Simulation summary

GdMn4Zn8 (I4/mmm, No. 139); PBE+U; cell parameter a: 8.775 Å; lattice constant c: 5.323 Å